Simulation summary

Compound & Space group & Theory & Magnetic moment per atom [μB/atom] \\
\hline
CoIr2Pd2 & R-3m & r2SCAN & 0.0 \\
Ra$_{2}$BaPoO$_{6}$ & Fm$\bar{3}$m & PBEsol & 0.0 \\